Task: estimate the MS0 result for a (110)-oriented Cd2PoS surface (I-42d, No. 122) (8.9 Å thin film) (remark: doubtful: it includes the strain energy of another functional's geometry).
Answer: surface formation energy 0.27 J m-2

Q: What does r2SCAN give for Vac_{Mn}^{0} in Mn2O6Zn (P-31m, No. 162) (cell size N_atoms = 27)?
A: The average outward displacement of the defect's nearest neighbors is 0.108 Å and the maximum change in position of a host atom is 0.304 Å.

Task: estimate the r2SCAN+D3(BJ) result for a neutral S vacancy (next to 2 Pt and 1 Ta) in TaPt2S2Se4 (Cm) (27-atom cell).
Answer: average DOS within approximately ±0.4 eV of the Fermi level 0.349 states/eV per atom

Task: estimate the MS1 result for S_{O} (5-fold site) in MgO6Sr2Te (C2/m, No. 12) (1 in every 24 substituted) (remark: doubtful: it includes the strain energy of another functional's geometry).
Answer: substitution energy E_sub 4.02 eV

Task: estimate the MS1 result for P_{Bi} in BiPd2Sr (R-3m, No. 166) (1 in every 8 substituted) (remark: doubtful: it includes the strain energy of another functional's geometry).
Answer: substitution energy E_sub 0.23 eV

Q: What does HSE06 give for Si substituting for In in Mg2AgInTe4 (I-42m) (1 in 4)?
A: The theoretical largest energy gap near the Fermi level is 1.352 eV and the theoretical energy gap between occupied and unoccupied states is 0.000 eV.

Q: What does PET-OMat-S+D3(BJ) (machine-learned potential) give for InGaS2Se (Cm)?
A: The lowest q = 0 optical phonon frequency ν_opt (minus sign if imaginary) is 41.58 cm⁻¹.

Task: estimate the LDA result for the (100) surface of CdZn4SSe4 (I-4m2) (4.0 Å film) (remark: doubtful: it includes the strain energy of another functional's geometry).
Answer: surface formation energy 0.42 J m-2